Simulation summary

With optB86b-vdW+U, we obtain for MgCdVO4 (space group Cm, no. 8) (remark: doubtful: it includes the strain energy of another functional's geometry) an energy of mixing from Mg2VO4 and Cd2VO4 in the C2/m structure of 15.31 meV/atom.